Calculated properties

We ran PBEsol on Hᵢ (q = 0) in LaLuO₂ [R-3m, No. 166] (28-atom cell, chemical potentials of the pure elements) and found that its formation energy is 0.07 eV.

When V_W (q = 0) (4-fold site) in KNdO₈W₂ [C2/m, No. 12] (24-atom cell, chemical potentials of the pure elements) is calculated with PBEsol, the formation energy is 12.34 eV.

We ran PBEsol on the (110) surface of Ir4CuAl5 [P4/mmm] (8.4 Å film) and found that its surface energy is 1.99 J/m².

We ran MACE-MPA-0 (machine-learned potential) on AgAlCo₂Cu₄ [Pmm2, No. 25] and found that its formation energy is 0.06 eV per atom.

We ran PET-OMat-S (machine-learned potential) on Cu_Au in AuMn₂S₄ [Fd-3m, No. 227] (1 of 4 replaced) and found that its substitution energy is -0.80 eV.

We ran PBEsol on V_Mg (q = 0) in Cr₃GaMg₂S₈ [R-3m, No. 166] (28-atom host supercell) (remark: not the ground state) and found that its net spin moment of the cell is 16 μB and its largest spin moment on one atom is 2.642 μB.

We ran r2SCAN+SOC on the (100) surface of AuSb₄Sn₅ [I4/mmm, No. 139] (slab thickness = 4.2 Å) (remark: doubtful) and found that its density of states within about 0.2 eV of the Fermi level is 0.419 states/eV per atom.

When Mo₅TaTi₂ [P4₂/mmc, No. 131] is calculated with HSE06, the density of states within about 0.4 eV of the Fermi level is 0.888 states/eV per atom.

We ran MACE-MPA-0 (machine-learned potential) on Ir₃Pt₃Rh₂ [C222, No. 21] and found that its volume is 14.7 Å³ per atom.

We ran r2SCAN on a (001) thin film of BMoTa (thickness ≈ 8 Å, indices referred to the ordered cell, W substituted for the outermost Mo) and found that its density of states within about 0.2 eV of the Fermi level is 0.651 states/eV per atom.

When Ir₅Mn [Cmmm, No. 65] is calculated with SevenNet-l3i5 (machine-learned potential), the shear modulus (Hill average) is 123.7 GPa, the Young's modulus (Hill average) is 325.7 GPa, the Poisson's ratio (Hill average) is 0.317, the longitudinal speed of sound in a polycrystal is 4.813 km/s, the transverse speed of sound in a polycrystal is 2.494 km/s and the elastic Debye temperature is 343.7 K.

When In₅Sr [Cmmm, No. 65] is calculated with PBEsol, the bulk modulus is 40 GPa.

When Sc2Cu3Al [P63/mmc] is calculated with r2SCAN+rVV10, the density of states within about 0.4 eV of the Fermi level is 0.646 states/eV per atom.

We ran LAK on Ge_Mg in AlB2-type B₂Mg [P6/mmm, No. 191] (1 of 8 replaced) and found that its density of states within about 0.4 eV of the Fermi level is 0.197 states/eV per atom.

We ran PBEsol on the (10-10) surface of Sc2ZrN3 [P-3m1] (13.8 Å film) and found that its density of states within about 0.2 eV of the Fermi level is 0.230 states/eV per atom.

When the (100) surface of AuPSr [Immm, No. 71] (slab thickness = 6.4 Å) is calculated with PBEsol, the work function is 3.60 eV.

We ran r2SCAN+rVV10 on the (010) surface of Bi₂O₄Zn [C2/m, No. 12] (slab thickness = 8.5 Å) and found that its electron affinity is 3.00 eV.

We ran MS0 on Ge substituting for In (site 1 of 2) in InGaAs2 [I-42m] (1 in 8) (remark: doubtful: it includes the strain energy of another functional's geometry) and found that its substitution energy is 1.03 eV.

We ran r2SCAN on the (101) surface of Co₄Hf₅Pd [P4/mmm, No. 123] (slab thickness = 9.2 Å) and found that its mean distance to the nearest neighbour is 2.645 Å, its distance between the film's outermost nuclei is 8.503 Å and its shortest distance between two atoms is 2.537 Å.

When MnPdCo3Ni3 [Pm] is calculated with PBEsol, the magnetic moment is 1.29 μB per atom.

We ran MS2 on Se substituting for S (site 1 of 2) in Mg5MnS6 [C2/m] (16.7% Se) and found that its net spin moment of the cell is 5 μB and its largest spin moment on one atom is 4.413 μB.

When the (11-20) surface of ordered Hf₀.₅Zr₀.₅NbN₂ [P3m1, No. 156] (slab thickness = 6.1 Å) is calculated with HSEsol, the work function is 3.88 eV.

When a neutral Al vacancy (site 1 of 5) in Al5P4As [Cm] (50-atom cell) is calculated with PBEsol (remark: doubtful: the moment doesn't fit the electron count, so bands are partly filled on this k-mesh), the net spin moment of the cell is 0.507 μB and the largest spin moment on one atom is 0.127 μB.

When the (110) surface of GeRh₂Zn [Fm-3m, No. 225] (slab thickness = 4.2 Å) is calculated with PET-MAD-S 1.6 (machine-learned potential), the surface energy is 1.50 J/m².